{"formula": "LuTaO4", "sg": "P-4m2", "xc": "GW (G0W0 from PBE)", "remark": "doubtful", "computed E_gap [eV]": 2.60}
{"formula": "PbCaZr2O6", "sg": "R3m", "xc": "DFT-PBEsol", "cell parameter a [angstrom]": 5.821, "c [angstrom]": 14.61, "mass density [g/cm³]": 6.109, "average nearest-neighbor distance [angstrom]": 2.095}
{"formula": "AlInGa2O6", "sg": "R3", "xc": "DFT (LDA)", "remark": "doubtful: it includes the strain energy of another functional's geometry", "E_form [eV per atom]": -2.33}
{"formula": "Co4GeSi3", "sg": "P2_1", "case": "at 10 GPa", "xc": "SevenNet-0 (machine-learned potential)", "V/N [Å³ per atom]": 10.7}